First-principles data

gas-phase dissociative ionization e⁻ + SeCl(OtBu) → SeCl + OtBu⁺ (rearranged) + 2 e⁻; PBE0-D3(BJ)//ωB97X-D3(BJ) (remark: not checked against measurements); 0 K thermochemical limit for the reaction: 8.21 eV